First-principles data

* gaseous NbO(OH)3, name: trihydroxooxoniobium: ωB97M-V//ωB97X-D3(BJ) (remark: not checked against measurements) vertical ionization energy 11.80 eV, adiabatic ionization energy 10.30 eV, adiabatic electron affinity 0.23 eV, anion vertical detachment energy 1.40 eV
* MoOCl4 adsorbed on Si-terminated tetragonal MoSi2(112) precovered with 19.4 Mo per nm², 1.24 nm² cell: rev-vdW-DF2 (remark: this method missed its lab check on clean surfaces; the surface itself rearranges; the layer rearranges into a lower form than its reference; an adsorbed state may be short-lived; it may split as it lands) adsorption energy (negative if bound) -7.77 eV
* SiMe3(OH) adsorbed on fluorinated monoclinic HfO2(-111), with 18.3 F per nm², coverage 0.76 per nm², intact: ωB97M-V//r2SCAN+rVV10 (remark: not checked against measurements; the surface is metastable, as it has a lower form; a bond of the surface opens) adsorption energy (negative if bound) -1.55 eV
* wurtzite Ga0.67Sc0.33N(0001) capacitor with Mo-terminated MoN(0001) electrodes under short-circuit boundary conditions, 8 cation planes thick, ordered alloy with zigzag chains of the rarer cation, NiAs-type MoN strained to fit the film, single domain: PBEsol on r2SCAN+rVV10 geometries (remark: not checked against measurements; an interface reacted) out-of-plane electric field in the film (negative if it opposes the polarization) 0.0 MV/cm
* cubic In2O3, Bi atom occupying an In lattice site, charge +2, on the In site with 6 O at 2.18 Å, atom: In with 6 O at 2.10 to 2.30 Å, 3.4 Å from the defect: r2SCAN ΔSCF (remark: such values missed their lab check, which had only other elements) core-level In 3d binding-energy shift (relative to the same site in the perfect crystal) 0.83 eV, core-level In 3d binding-energy shift (relative to the mean over In's sites in the perfect crystal) 0.85 eV, initial-state part of the In 3d shift (relative to the same site in the perfect crystal) 0.85 eV, final-state (screening) part of the In 3d shift (relative to the same site in the perfect crystal) -0.02 eV
* amorphous In-Ga-Zn-O (In:Ga:Zn = 1:1:4), O atom (bonded to 1 In and 3 Zn; 3.25 Å from the defect) at an O vacancy holding two H (charge +2; as one H on metal and a hydroxyl; the missing O was bonded to 4 Zn; nearest metals Zn at 2.0 Å, Zn at 2.3 Å, Zn at 2.3 Å, Zn at 2.3 Å and Zn at 3.5 Å): r2SCAN (remark: such values missed their lab check; a learned potential made the glass) quadrupole coupling C_Q of ¹⁷O 1.64 MHz, field-gradient asymmetry η 0.75
* (0001)-oriented WZ Al0.67Sc0.33N between two shorted SrMoO3(001) electrodes terminated by SrO planes, 8 cation planes thick, ordered alloy with zigzag chains of the rarer cation, cubic perovskite SrMoO3 strained to fit the film, abrupt single-domain model, at the interface that the polarization points toward: r2SCAN+rVV10 (remark: not checked against measurements; an electrode reconstructed) distance from the film's outermost cations to the electrode's first plane 2.44 Å, buckling of the electrode's first plane 0.84 Å, Bader charge of the nearer half of the electrode -2.46 e/nm², mean Bader charge of the film's outermost N -2.23 e, greatest height of the film's N beyond its outermost cations 0.09 Å
* unsupported (101) nanosheet comprising 4 cationic layers of orthorhombic Pca21-Hf0.5Zr0.5O2, polar axis c, Hf and Zr in alternate planes, with 1 × (F⁻ added on the positive face and O replaced by F on the negative face) per 37 Å² cell: one-shot HSE06 on r2SCAN+rVV10 orbitals and geometries (remark: this method missed its lab check; the k-mesh can miss a band edge) ionisation energy (from the bulk band edge, polarization's positive face) 7.96 eV, ionisation energy (from the bulk band edge, polarization's negative face) 8.89 eV
* Si, substitutional Zn dopant neighboring a substitutional In dopant, charge -1, atom: Si with 1 Zn at 2.32 Å and 3 Si at 2.33 to 2.36 Å, 2.3 Å from the defect: PBEsol ΔSCF on r2SCAN geometries (remark: such values missed their lab check; one k-point can split like atoms by about 0.3 eV; the frozen core may make Si's shifts 10 to 20% too large) core-level Si 2p binding-energy shift (relative to the perfect crystal) -0.79 eV
* reaction C2* → 2 C* on Mo(110) precovered with 10.7 O per nm², 1.12 nm² cell: r2SCAN+rVV10//rev-vdW-DF2 (remark: the same calculation in rev-vdW-DF2 missed its lab check on clean surfaces' barriers; the layer has a lower arrangement that the search missed; the layer rearranges into a higher form than its reference, and a lower one may exist) reverse activation barrier from the separately adsorbed products 2.44 eV, energy of the transition state less that on the clean surface, both relative to the gas 1.04 eV
* alpha-quartz GeO2, B atom occupying a Ge lattice site, charge +1, spin 1, about C1 symmetry, nucleus: O with 1 B at 1.44 Å and 1 Ge at 1.81 Å, 2.41 Å from the atom with the most spin: PBEsol on HSE06 geometries (remark: a lower, rearranged state exists) isotropic ¹⁷O hyperfine coupling a -8.36 MHz, axial ¹⁷O hyperfine coupling b (A∥ = a + 2b) -18.8 MHz, net spin on the atom (in its Voronoi cell) 0.435 electrons
* gas-phase DEA channel RhCl2(NH2) + e⁻ → RhCl2 + NH2⁻: ωB97M-V//ωB97X-D3(BJ) (remark: not checked against measurements; a ground state's spin is unsure) thermochemical threshold energy at 0 K 1.29 eV